First-principles data

r2SCAN predicts that tetragonal TiWO$_{4}$ (110) (#109) (4.7 Å thick layer) has a density of states N(E) averaged over approximately E$_{F}$ ± 0.2 eV of 0.421 states/eV per atom.